First-principles data

Crystal, Space group, Functional, Result
BaIrO2, "Cmcm, #63", r²SCAN, density 8.69 g/cm³
samarium vanadate, "I41/amd, #141", r²SCAN, mean Bader charge (Sm) 2.29 e; mean Bader charge (V) 2.27 e; mean Bader charge (O) -1.14 e
Li2MnCl5, "Cm, #8", HSE06, theoretical band gap 2.42 eV
CaGeP, "P4/nmm, #129", r²SCAN, elastic constant (C11) 86.7 GPa; elastic constant (C12) 53.0 GPa; elastic constant (C13) 15.1 GPa; elastic constant (C33) 137 GPa; elastic constant (C44) 12.8 GPa; elastic constant (C66) 52.6 GPa
Mn14FeCo, "P4/mmm, #123", r²SCAN, resistivity times mean free path along worst axis 16.8 ×10⁻¹⁶ Ω m²; spin polarisation of current -20 %
HfAuSi, "C2/m, #12", r²SCAN, mean Bader charge (Hf) 1.60 e; mean Bader charge (Au) -1.12 e; mean Bader charge (Si) -0.47 e
VRh, Cmmm, r²SCAN, resistivity times mean free path along worst axis 45.8 ×10⁻¹⁶ Ω m²
Rh5Ir2Pt5, "C2/m, #12", r²SCAN, states at the Fermi level 1.46 per eV per atom